{"formula": "near-interface Ge vacancy in SiO2/Si0.75Ge0.25(001) (Si0.75Ge0.25 pseudomorphic to Si)", "case": "depth in Si0.75Ge0.25 = 2.1 Å relative to interface 1, first-shell neighbours 1×Ge, 3×Si", "xc": "DFT-HSE06", "remark": "one site in one model; one charge is only metastable; not converged with the cell's size; this method missed its lab check", "(+2/+1) charge transition level above the VBM of Si0.75Ge0.25 [eV]": -0.31, "depth of the (+2/+1) level below the Si0.75Ge0.25 conduction band minimum [eV]": 1.22, "(+2/+1) charge transition level above the VBM of amorphous SiO2 [eV]": 3.43, "conduction band minimum of amorphous SiO2 minus the (+2/+1) charge transition level [eV]": 4.04}
{"formula": "reaction Cu(dmap)2* → Cu(CH3N(CH3)CH2CH(CH2)O)(dmap)* + H* on Al-terminated θ-CuAl2(001) precovered with 15.9 Al per nm²", "case": "1.83 nm² cell, dmap: 1-dimethylamino-2-propoxide", "xc": "harmonic transition-state theory on optB88-vdW//rev-vdW-DF2", "remark": "the same calculation in rev-vdW-DF2 missed its lab check on clean surfaces' barriers; an adsorbed state may be short-lived; the surface itself rearranges; only an estimate, as no saddle converged; may be too fast, as any rise to the separated fragments isn't counted", "log10 of the forward rate coefficient in s⁻¹ at 200 °C": -11.3, "log10 of the forward rate coefficient in s⁻¹ at 300 °C": -7.4, "log10 of the forward rate coefficient in s⁻¹ at 400 °C": -4.6}